DFT results

We ran r2SCAN+U on lithium manganese silicate in Pc (at 300 K) and found that its frequency below which heat is carried in 100 nm grains (50%) is 79 cm-1 and its frequency below which heat is carried in 100 nm grains (90%) is 191 cm-1.

When Bi2Sn2Te5 in P-3m1 is calculated with HSE06 + SOC, the undoped conductivity over relaxation time (300 K) is 2.1 ×10¹⁸ per Ω m s, the undoped conductivity over relaxation time (600 K) is 5.9 ×10¹⁸ per Ω m s and the undoped conductivity over relaxation time (900 K) is 9.5 ×10¹⁸ per Ω m s.